First-principles data

Q: What does MACE-MPA-0 (machine-learned potential) give for monoclinic RhCo<sub>2</sub>Cu<sub>2</sub>Al<sub>5</sub> in C2/m (remark: without LO-TO splitting)?
A: The ω<sub>max</sub>(Γ) is 349 cm⁻¹.

Q: What does PET-MAD-S 1.6 (machine-learned potential) give for monoclinic BaTeCl<sub>6</sub> in C2 (remark: without LO-TO splitting)?
A: The ω<sub>max</sub>(Γ) is 299 cm⁻¹.

Q: What does r²SCAN give for Fe9Co2Pt in P4/mmm (remark: without LO-TO splitting)?
A: The ω<sub>max</sub>(Γ) is 305 cm⁻¹.

Task: estimate the r²SCAN result for cubic palladium monotelluride in Fm-3m (biaxially strained by +1.5% in the (001) plane) (remark: without LO-TO splitting).
Answer: ω<sub>max</sub>(Γ) 147 cm⁻¹

Task: estimate the rVV10 result for triclinic AsSBr in P-1 (remark: without LO-TO splitting).
Answer: ω<sub>max</sub>(Γ) 309 cm⁻¹

Q: What does PET-OMat-S (machine-learned potential) give for WIr4Ag3 in I4/mmm (remark: without LO-TO splitting)?
A: The ω<sub>max</sub>(Γ) is 211 cm⁻¹.

Task: estimate the PET-OMat-S (machine-learned potential) result for tetragonal BaAuZn<sub>2</sub>Ga in I4mm (remark: without LO-TO splitting).
Answer: ω<sub>max</sub>(Γ) 165 cm⁻¹

Task: estimate the HISS result for tetragonal ScPt<sub>5</sub>P in P4/mmm (remark: without LO-TO splitting).
Answer: ω<sub>max</sub>(Γ) 361 cm⁻¹

Task: estimate the PBEsol result for hexagonal La<sub>2</sub>PdNiSn<sub>2</sub> in P-6m2 (remark: without LO-TO splitting).
Answer: ω<sub>max</sub>(Γ) 188 cm⁻¹

Q: What does MACE-MPA-0 (machine-learned potential) give for Sr4ZnCdSi4O2S12 in P-4 (remark: without LO-TO splitting)?
A: The ω<sub>max</sub>(Γ) is 862 cm⁻¹.

Q: What does SevenNet-0 (machine-learned potential) give for trigonal MgBeMn<sub>4</sub>Se<sub>6</sub> in P3m1 (remark: without LO-TO splitting)?
A: The ω<sub>max</sub>(Γ) is 473 cm⁻¹.

Q: What does MACE-MPA-0 (machine-learned potential) give for triclinic CuAgSb<sub>2</sub>O<sub>4</sub> in P1 (remark: without LO-TO splitting)?
A: The ω<sub>max</sub>(Γ) is 549 cm⁻¹.